{"formula": "Sc3Ru2In3", "sg": "P-62m, no. 189", "xc": "PET-MAD-S 1.6 (machine-learned potential)", "G_Hill [GPa]": 41.47, "isotropic Young's modulus in the Voigt–Reuss–Hill (VRH) scheme [GPa]": 108.0, "elastic modulus C11 [GPa]": 160.6, "elastic modulus C12 [GPa]": 73.84, "elastic modulus C13 [GPa]": 61.08, "elastic modulus C33 [GPa]": 118.5}
{"formula": "VZrCN", "sg": "R3m, no. 160", "xc": "PET-OMat-S (machine-learned potential)", "G_Hill [GPa]": 141.6, "isotropic Young's modulus in the Voigt–Reuss–Hill (VRH) scheme [GPa]": 357.5, "elastic modulus C11 [GPa]": 437.9, "elastic modulus C12 [GPa]": 159.2, "elastic modulus C13 [GPa]": 158.3, "elastic modulus C33 [GPa]": 432.8}
{"formula": "ScIn2AlN4", "sg": "Cmmm", "xc": "MACE-MPA-0 (machine-learned potential)", "G_Hill [GPa]": 106.4, "isotropic Young's modulus in the Voigt–Reuss–Hill (VRH) scheme [GPa]": 269.0, "VRH Poisson's ratio": 0.264, "polycrystalline P-wave velocity [km s⁻¹]": 7.175, "aggregate shear-wave velocity VS [km s⁻¹]": 4.064, "Debye temperature (elastic) [K]": 595.7}
{"formula": "Ba2InO4", "sg": "I4/mmm, no. 139", "xc": "DFT-PBEsol", "G_Hill [GPa]": 43.64, "isotropic Young's modulus in the Voigt–Reuss–Hill (VRH) scheme [GPa]": 113.4, "elastic modulus C11 [GPa]": 158.4, "elastic modulus C12 [GPa]": 53.74, "elastic modulus C13 [GPa]": 63.57, "elastic modulus C33 [GPa]": 172.5}
{"formula": "Y2Ir2In", "sg": "Immm, no. 71", "xc": "PET-OMAD-S (machine-learned potential)", "G_Hill [GPa]": 41.83, "isotropic Young's modulus in the Voigt–Reuss–Hill (VRH) scheme [GPa]": 112.2, "VRH Poisson's ratio": 0.341, "polycrystalline P-wave velocity [km s⁻¹]": 4.022, "aggregate shear-wave velocity VS [km s⁻¹]": 1.976, "Debye temperature (elastic) [K]": 239.5}
{"formula": "NaBaAs", "sg": "P63/mmc, no. 194", "xc": "DFT-PBEsol", "G_Hill [GPa]": 7.22, "isotropic Young's modulus in the Voigt–Reuss–Hill (VRH) scheme [GPa]": 20.16, "elastic modulus C11 [GPa]": 44.97, "elastic modulus C12 [GPa]": 44.36, "elastic modulus C13 [GPa]": 9.81, "elastic modulus C33 [GPa]": 72.19}
{"formula": "ordered In0.8Ga0.2As0.2P0.8", "sg": "R3m, no. 160", "xc": "PET-OMat-S (machine-learned potential)", "G_Hill [GPa]": 31.36, "isotropic Young's modulus in the Voigt–Reuss–Hill (VRH) scheme [GPa]": 79.68, "elastic modulus C11 [GPa]": 103.8, "elastic modulus C12 [GPa]": 37.12, "elastic modulus C13 [GPa]": 30.27, "elastic modulus C33 [GPa]": 118.2}
{"formula": "InGa2B2P5", "sg": "R3m, no. 160", "xc": "DFT-PBEsol", "G_Hill [GPa]": 54.55, "isotropic Young's modulus in the Voigt–Reuss–Hill (VRH) scheme [GPa]": 137.2, "elastic modulus C11 [GPa]": 152.9, "elastic modulus C12 [GPa]": 54.66, "elastic modulus C13 [GPa]": 52.31, "elastic modulus C33 [GPa]": 240.7}
{"formula": "Ag2ZnSiS4", "sg": "I-4", "xc": "SevenNet-0 (machine-learned potential)", "G_Hill [GPa]": 15.78, "isotropic Young's modulus in the Voigt–Reuss–Hill (VRH) scheme [GPa]": 43.18, "elastic modulus C11 [GPa]": 73.70, "elastic modulus C12 [GPa]": 48.42, "elastic modulus C13 [GPa]": 46.53, "elastic modulus C33 [GPa]": 63.55}
{"formula": "TiW2Sn", "sg": "Ama2, no. 40", "xc": "SevenNet-0 (machine-learned potential)", "G_Hill [GPa]": 71.30, "isotropic Young's modulus in the Voigt–Reuss–Hill (VRH) scheme [GPa]": 194.0, "VRH Poisson's ratio": 0.360, "polycrystalline P-wave velocity [km s⁻¹]": 4.989, "aggregate shear-wave velocity VS [km s⁻¹]": 2.333, "Debye temperature (elastic) [K]": 304.5}
{"formula": "ordered Hg0.25Zn0.75S0.75Se0.25", "sg": "R3m, no. 160", "xc": "PET-OMat-S+D3(BJ) (machine-learned potential)", "G_Hill [GPa]": 25.53, "isotropic Young's modulus in the Voigt–Reuss–Hill (VRH) scheme [GPa]": 67.93, "elastic modulus C11 [GPa]": 108.2, "elastic modulus C12 [GPa]": 50.75, "elastic modulus C13 [GPa]": 41.55, "elastic modulus C33 [GPa]": 116.8}
{"formula": "BaSrMg", "sg": "F-43m, no. 216", "xc": "PET-MAD-S 1.6 (machine-learned potential)", "G_Hill [GPa]": 6.52, "isotropic Young's modulus in the Voigt–Reuss–Hill (VRH) scheme [GPa]": 15.94, "elastic modulus C11 [GPa]": 22.63, "elastic modulus C12 [GPa]": 3.05, "elastic modulus C44 [GPa]": 4.94, "VRH Poisson's ratio": 0.223}
{"formula": "ScTiFeRe3", "sg": "R3m, no. 160", "xc": "MACE-MPA-0 (machine-learned potential)", "G_Hill [GPa]": 84.95, "isotropic Young's modulus in the Voigt–Reuss–Hill (VRH) scheme [GPa]": 227.3, "maximum phonon frequency at Γ (simulation cell) [cm⁻¹]": 302.9, "excess enthalpy over a mechanical mixture of F-43m ScTiFe4 and F-43m ScTiRe4 [meV/atom]": 11.37, "VRH Poisson's ratio": 0.338, "polycrystalline P-wave velocity [km s⁻¹]": 5.357}
{"formula": "HfPdGe", "sg": "Pnma, no. 62", "xc": "DFT-r2SCAN", "G_Hill [GPa]": 84.00, "isotropic Young's modulus in the Voigt–Reuss–Hill (VRH) scheme [GPa]": 216.5, "maximum phonon frequency at Γ (simulation cell) [cm⁻¹]": 248.6, "VRH Poisson's ratio": 0.289, "polycrystalline P-wave velocity [km s⁻¹]": 4.886, "aggregate shear-wave velocity VS [km s⁻¹]": 2.663}
{"formula": "OsGaTl", "sg": "I4mm, no. 107", "xc": "PET-OMat-S (machine-learned potential)", "G_Hill [GPa]": 39.14, "isotropic Young's modulus in the Voigt–Reuss–Hill (VRH) scheme [GPa]": 101.7, "elastic modulus C11 [GPa]": 163.2, "elastic modulus C12 [GPa]": 95.94, "elastic modulus C13 [GPa]": 37.06, "elastic modulus C33 [GPa]": 122.0}
{"formula": "SnGe2STe2", "sg": "P3m1", "xc": "PET-OMAD-S (machine-learned potential)", "G_Hill [GPa]": 22.73, "isotropic Young's modulus in the Voigt–Reuss–Hill (VRH) scheme [GPa]": 57.36, "elastic modulus C11 [GPa]": 80.10, "elastic modulus C12 [GPa]": 22.19, "elastic modulus C13 [GPa]": 30.24, "elastic modulus C33 [GPa]": 45.25}
{"formula": "Ba2CaSiO", "sg": "C2/m", "xc": "DFT-r2SCAN", "G_Hill [GPa]": 25.94, "isotropic Young's modulus in the Voigt–Reuss–Hill (VRH) scheme [GPa]": 64.82, "maximum phonon frequency at Γ (simulation cell) [cm⁻¹]": 331.7, "excess enthalpy over a mechanical mixture of Imma Ca3SiO and Imma Ba3SiO [meV/atom]": 72.27, "VRH Poisson's ratio": 0.249, "polycrystalline P-wave velocity [km s⁻¹]": 4.253}
{"formula": "ordered Mg0.5Cd0.5O", "sg": "I-42d, no. 122", "xc": "MACE-MPA-0 (machine-learned potential)", "G_Hill [GPa]": 31.49, "isotropic Young's modulus in the Voigt–Reuss–Hill (VRH) scheme [GPa]": 85.20, "elastic modulus C11 [GPa]": 123.1, "elastic modulus C12 [GPa]": 87.40, "elastic modulus C13 [GPa]": 85.32, "elastic modulus C33 [GPa]": 109.4}
{"formula": "ordered K2PtSe0.5S1.5", "sg": "C2, no. 5", "xc": "DFT-PBEsol", "G_Hill [GPa]": 18.86, "isotropic Young's modulus in the Voigt–Reuss–Hill (VRH) scheme [GPa]": 48.31, "maximum phonon frequency at Γ (simulation cell) [cm⁻¹]": 336.4, "excess enthalpy over a mechanical mixture of Immm K2PtSe2 and Immm K2PtS2 [meV/atom]": 4.435, "VRH Poisson's ratio": 0.281, "polycrystalline P-wave velocity [km s⁻¹]": 3.545}
{"formula": "CuSnBi", "sg": "F-43m, no. 216", "xc": "DFT-HSE06", "G_Hill [GPa]": 13.45, "isotropic Young's modulus in the Voigt–Reuss–Hill (VRH) scheme [GPa]": 37.67, "elastic modulus C11 [GPa]": 107.0, "elastic modulus C12 [GPa]": 41.21, "elastic modulus C44 [GPa]": 6.65, "VRH Poisson's ratio": 0.401}
{"formula": "TiOs2Sn", "sg": "Fm-3m, no. 225", "xc": "PET-MAD-S 1.6 (machine-learned potential)", "G_Hill [GPa]": 144.5, "isotropic Young's modulus in the Voigt–Reuss–Hill (VRH) scheme [GPa]": 357.8, "elastic modulus C11 [GPa]": 431.7, "elastic modulus C12 [GPa]": 125.4, "elastic modulus C44 [GPa]": 139.0, "VRH Poisson's ratio": 0.238}
{"formula": "ZrZn5", "sg": "Cmmm", "xc": "PET-OMat-S (machine-learned potential)", "G_Hill [GPa]": 45.67, "isotropic Young's modulus in the Voigt–Reuss–Hill (VRH) scheme [GPa]": 115.9, "VRH Poisson's ratio": 0.270, "polycrystalline P-wave velocity [km s⁻¹]": 4.501, "aggregate shear-wave velocity VS [km s⁻¹]": 2.529, "Debye temperature (elastic) [K]": 331.1}
{"formula": "AgAlSSe", "sg": "I212121, no. 24", "xc": "DFT-PBEsol", "G_Hill [GPa]": 12.72, "isotropic Young's modulus in the Voigt–Reuss–Hill (VRH) scheme [GPa]": 35.88, "VRH Poisson's ratio": 0.411, "polycrystalline P-wave velocity [km s⁻¹]": 4.280, "aggregate shear-wave velocity VS [km s⁻¹]": 1.665}
{"formula": "Al4PAsSb2", "sg": "P-4m2", "xc": "DFT (LDA)", "G_Hill [GPa]": 38.06, "isotropic Young's modulus in the Voigt–Reuss–Hill (VRH) scheme [GPa]": 95.99, "elastic modulus C11 [GPa]": 125.8, "elastic modulus C12 [GPa]": 26.57, "elastic modulus C13 [GPa]": 49.07}